Task: estimate the DFT (LDA) result for ScInZr2N4 (R3m, rhombohedral).
Answer: density of states within about 0.4 eV of the Fermi level 0.176 states/eV per atom